HfNbO8TaZr [Cmm2] (using the HfTaNbTiO8 cell parameters) was studied in BLYP (remark: doubtful), where its density of states within about 0.4 eV of the Fermi level equals 0.495 states/eV per atom. Within GGA-PBEsol, PtSnY [F-43m] is found to have an elastic constant C44 of 29.14 GPa, a Poisson's ratio (Hill average) of 0.348, a longitudinal speed of sound in a polycrystal of 4.000 km/s, a transverse speed of sound in a polycrystal of 1.931 km/s and an elastic Debye temperature of 225.3 K.